| Compound | Symmetry | Case | Functional | Remark | Result |
|---|---|---|---|---|---|
| Ba2Mn2Bi2O | P63/mmc | Ga substituting for Mn, 25% Ga | HSE06 hybrid DFT | not the ground state | net spin moment of the cell 15 μB; largest spin moment on one atom 3.857 μB |
| cubic SrTiO$_3$ | No. 221 | La on the Sr site (La$_{Sr}$), 25% La substitution | GGA-PBEsol | doubtful | net spin moment of the cell 0.258 μB; largest spin moment on one atom 0.050 μB |
| Ga4TeSe2S | P3m1 | Pb substituting for Ga (site 2 of 4), 1 in 16 | PBE+D3 | doubtful: the moment doesn't fit the electron count, so bands are partly filled on this k-mesh | net spin moment of the cell 0.580 μB; largest spin moment on one atom 0.093 μB |
| ScAlO$_3$ | No. 161 | Pb on the Al site (Pb$_{Al}$), 25% Pb substitution | r2SCAN meta-GGA | - | net spin moment of the cell 1 μB; largest spin moment on one atom 0.156 μB |
| tetragonal FeSi$_2$ | - | neutral B at an interstitial site (B$_{i}$), 24-atom simulation cell | GGA-PBE | doubtful | net spin moment of the cell 0.865 μB |
| MoTe$_2$ | - | Sb on the Te site (Sb$_{Te}$) in a sheet, 12.5% Sb substitution | PW91 | doubtful: the moment doesn't fit the electron count, so bands are partly filled on this k-mesh | net spin moment of the cell 0.752 μB; largest spin moment on one atom 0.176 μB |
| TiGe3Si2N8 | Pm | S substituting for N (site 2 of 8), 1 in 24 | PBE+rVV10L | - | net spin moment of the cell 0.996 μB; largest spin moment on one atom 0.407 μB |
| MgGeO$_3$ ilmenite | - | neutral missing Ge atom (v$_{Ge}$), 40-atom simulation cell | GGA-PBEsol | - | net spin moment of the cell 4 μB; largest spin moment on one atom 0.487 μB |
| KAlGeO$_4$ | No. 159 | Si on the Al site (Si$_{Al}$), 25% Si substitution | GGA-PBEsol | doubtful: the moment doesn't fit the electron count, so bands are partly filled on this k-mesh | net spin moment of the cell 0.875 μB; largest spin moment on one atom 0.231 μB |
| InAlPAs | Pm | Sn substituting for As (site 2 of 3), 1 in 6 | GGA-PBE | doubtful | net spin moment of the cell 0.270 μB; largest spin moment on one atom 0.033 μB |
| Zr$_2$GeSiO$_8$ | No. 82 | Ta on the Zr site (Ta$_{Zr}$) (site 2 of 2), substituted fraction x = 1/4 | GGA-PBEsol | - | net spin moment of the cell 0.999 μB; largest spin moment on one atom 0.665 μB |
| cubic SrF2 | Fm-3m | Y substituting for Sr, 1 in 8 | GGA-PBEsol | doubtful | net spin moment of the cell 0.111 μB; largest spin moment on one atom 0.003 μB |
| ScVSi$_2$ | No. 31 | neutral antisite vanadium on the Si sublattice (next to 4 Sc, 2 Si and 3 V), 32-atom simulation cell | GGA-PBE | doubtful | net spin moment of the cell 0.085 μB; largest spin moment on one atom 0.020 μB |
| CsLi3S2 | P-3m1 | As substituting for S, 1 in 12 | SCAN | - | net spin moment of the cell 1 μB; largest spin moment on one atom 0.285 μB |
| GeC7 | P-43m | neutral C vacancy (next to 3 C and 1 Ge), 64-atom cell | r2SCAN meta-GGA | doubtful: the moment doesn't fit the electron count, so bands are partly filled on this k-mesh | net spin moment of the cell 1.406 μB; largest spin moment on one atom 0.114 μB |
| zinc-blende AlP | No. 216 | neutral Al interstitial (Al$_{i}$), 32-atom simulation cell | GGA-PBEsol | doubtful: the moment doesn't fit the electron count, so bands are partly filled on this k-mesh | net spin moment of the cell 0.774 μB; largest spin moment on one atom 0.015 μB |